DFT results

- Zn4AuCuPt2La2 [P-4m2, tetragonal], under uniaxial strain of +2.25% in the [110] direction: r2SCAN meta-GGA average lateral strain -1.019 %
- Hf2Ge [I4/mcm, tetragonal], under uniaxial strain of -1.5% in the [110] direction: r2SCAN meta-GGA average lateral strain 0.366 %
- Ru8Si [I4/mmm, tetragonal], under uniaxial strain of -1.2% in the [110] direction: r2SCAN meta-GGA average lateral strain 0.403 %
- V2Mo2STe7 [P3m1, trigonal], under uniaxial strain of +0.5% in the [0001] direction: rev-vdW-DF2 average lateral strain -0.049 %
- NiS2 (nickel disulfide) [P63mc, hexagonal], under uniaxial strain of -3.6% in the [11-20] direction: r²SCAN+D3(BJ) average lateral strain 1.228 %
- Zn4CdMg2O7 [R3m, rhombohedral], under uniaxial strain of -3% in the [0001] direction: r2SCAN meta-GGA average lateral strain 0.924 %
- Al4Ga3InN8 [P3m1, trigonal], under uniaxial strain of +0.75% in the [0001] direction: HSE06 hybrid DFT average lateral strain -0.212 %
- MgCd2Hg2Te5 [I-4m2], -2% uniaxial strain along [001]: HSE06 hybrid DFT average lateral strain 0.791 %
- Ti4O5 [I4/m, tetragonal], under uniaxial strain of +2% in the [001] direction: r2SCAN meta-GGA average lateral strain -0.382 %
- Nb3Mn5Co3Zn [P3m1], +1.5% uniaxial strain along [0001]: DFT (PBEsol) average lateral strain -0.446 %
- CaWO4 (calcium tungstate) [I41/a, tetragonal], under uniaxial strain of +1.5% in the [001] direction: r2SCAN meta-GGA average lateral strain -0.313 %
- Co2B (dicobalt boride) [I4/mcm, tetragonal], under uniaxial strain of -1% in the [110] direction: DFT (PBEsol) average lateral strain 0.357 %
- Al2Ga2N3As [P3m1], -1.2% uniaxial strain along [0001]: r2SCAN meta-GGA average lateral strain 0.332 %
- NbC [P-6m2], -1.6% uniaxial strain along [0001]: r2SCAN meta-GGA average lateral strain 0.356 %
- GaMg [C2/m, monoclinic], under uniaxial strain of +0.8% in the [001] direction: r2SCAN meta-GGA (remark: doubtful: the cells may differ in a second way, such as a distortion that only some of them made, so their differences needn't come from the stated change) average lateral strain -0.495 %
- VCu2Ge [I4/mmm], +1% uniaxial strain along [110]: r2SCAN meta-GGA average lateral strain -0.295 %
- 3R-Lu2CCl2, under uniaxial strain of +1% in the [1-100] direction: r²SCAN+D3(BJ) average lateral strain -0.230 %
- MgLaIrGe2 [I-4m2], +1.2% uniaxial strain along [001]: r2SCAN meta-GGA average lateral strain -0.354 %
- Zn2HgCdS4 [I-42m, tetragonal], under uniaxial strain of -1% in the [001] direction: HSE06 hybrid DFT average lateral strain 0.422 %
- Mo2VTiO6 [R3, rhombohedral], under uniaxial strain of +2% in the [0001] direction: r2SCAN meta-GGA average lateral strain -0.930 %
- MgIn2S4 (magnesium indium sulfide) [P63mc, hexagonal], under uniaxial strain of -0.5% in the [1-100] direction: r²SCAN+D3(BJ) average lateral strain 0.202 %
- Ga3Co2 [P-3m1, trigonal], under uniaxial strain of +1% in the [0001] direction: r2SCAN meta-GGA average lateral strain -0.217 %
- CuTa2O6 (copper(II) tantalate) [P42/mnm, tetragonal], under uniaxial strain of -3% in the [110] direction: r2SCAN meta-GGA average lateral strain 1.046 %
- Ti2CoPd2Si4 [P-3m1], -0.8% uniaxial strain along [11-20]: r2SCAN meta-GGA average lateral strain 0.314 %
- MoTiW2Te8 [P3m1, trigonal], under uniaxial strain of +0.8% in the [1-100] direction: r²SCAN+rVV10 average lateral strain -0.181 %
- AlBaGeH [P3m1, trigonal], under uniaxial strain of +1% in the [0001] direction: DFT (PBEsol) average lateral strain -0.159 %
- Nb2GeSe2 [R-3m], -3.6% uniaxial strain along [1-100]: r²SCAN+D3(BJ) average lateral strain 1.158 %
- Mo5W4Nb [P4/mmm, tetragonal], under uniaxial strain of -1% in the [001] direction: r2SCAN meta-GGA average lateral strain 0.238 %
- PbMoF6 [P312], +1.5% uniaxial strain along [0001]: HSE06 hybrid DFT average lateral strain -0.807 %
- Ge2TeSe [P4/mmm, tetragonal], under uniaxial strain of -0.5% in the [110] direction: r²SCAN+rVV10 average lateral strain -0.004 %
- Co4Ir3 [R3m, rhombohedral], under uniaxial strain of +2% in the [1-100] direction: DFT (PBEsol) average lateral strain -0.468 %
- CuCoNb2 [I4/mmm, tetragonal], under uniaxial strain of -1.5% in the [110] direction: r2SCAN meta-GGA average lateral strain 0.417 %